- amorphous SiO₂ with 4.1 OH/nm², band of the Si-O stretch of OH bonded to Si (mixed with the antisymmetric Si-O stretch of O bonded to two Si; the lower in wavenumber of 2 such; one mode per cell) at the reacting site after the step O-H* + O-Si(nPr)Cl2* → (O)2Si(nPr)Cl* + HCl (earlier: Si(nPr)Cl3 binds at O-H and loses Cl as HCl), in-plane cell area of 1.5 nm²: r2SCAN+rVV10 (remark: one small patch, and a learned potential made the glass; the product may have lower forms) average length of the bonds undergoing the stretching vibration 1.612 Å, interatomic force constant along the bond axis, from the Cartesian Hessian 29.4 eV/Å², contribution of the assigned motion to the band 63 %